Simulation summary

We ran RPBE//rev-vdW-DF2 on the elementary step SiH2I2* → SiH2I* + I* on the Si termination of C54-TiSi2(111) at 8.8 nm⁻² Si precoverage (1.36 nm² cell) (remark: the reactant is unbound in this method, so this means little) and found that its activation barrier from the adsorbed reactant is 0.55 eV.

We ran rev-vdW-DF2 on HCO* dissociating to CH* + O* on Al/Cu-terminated η2-CuAl(001) (b < c < a) (remark: this method missed its lab check) and found that its activation barrier from the adsorbed reactant is 0.62 eV.

When the dissociation of adsorbed Si2H6 into adsorbed SiH3SiH2 and H on CO-precovered Ni/Si-terminated NiSi(111) (8.6 CO/nm²) (1.16 nm² cell) is calculated with rev-vdW-DF2 (remark: this method missed its lab check on clean surfaces' barriers; the surface itself rearranges; the layer rearranges into a higher form than its reference, and a lower one may exist), the activation barrier from the adsorbed reactant is 1.19 eV, the reverse activation barrier from the separately adsorbed products is 1.10 eV and the energy of the transition state relative to the gas-phase reactant is 0.84 eV.

When IrH(CO)4* → Ir(CO)4* + H* on Ir(111) already carrying 5.8 × 10¹⁴ NH/cm² (1.03 nm² cell) is calculated with optB88-vdW//rev-vdW-DF2 (remark: the same calculation in rev-vdW-DF2 missed its lab check on clean surfaces' barriers; the layer rearranges into a higher form than its reference, and a lower one may exist; an adsorbed state may be short-lived), the activation barrier from the adsorbed reactant is 0.12 eV.

We ran rev-vdW-DF2 on the dissociation of adsorbed N2O to adsorbed N2 and O on Mo(110) with 2.3 preadsorbed acetylacetonate ligands per nm² (1.75 nm² cell, acac: acetylacetonate) (remark: this method missed its lab check on clean surfaces' barriers; the layer rearranges into a higher form than its reference, and a lower one may exist; an adsorbed state may be short-lived; it may split as it lands; the layer has a lower arrangement that the search missed) and found that its activation barrier from the adsorbed reactant is 0.03 eV.

We ran optB88-vdW//rev-vdW-DF2 on the reaction NiCp(NO)* → Ni(cyclo[CCHCHCHCH])(NO)* + H* on Al/Ni-terminated NiAl(110) precovered with 22.4 Ni per nm² (0.94 nm² cell) (remark: the same calculation in rev-vdW-DF2 missed its lab check on clean surfaces' barriers; the surface itself rearranges; the layer rearranges into a higher form than its reference, and a lower one may exist; an adsorbed state may be short-lived) and found that its activation barrier from the adsorbed reactant is 0.89 eV.

We ran rev-vdW-DF2 on the reaction HCHO* → HCO* + H* on N-terminated ε-TaN(10-11) (remark: this method missed its lab check) and found that its activation barrier from the adsorbed reactant is 0.63 eV and its energy of the transition state relative to the gas-phase reactant is -2.57 eV.

When the CH2C(C)C(C)CH2* fragmentation step giving CH2C(C)CC* + CH2* on a RuAl(110) slab with an Al/Ru mixed termination is calculated with RPBE//rev-vdW-DF2, the activation barrier from the adsorbed reactant is 1.45 eV.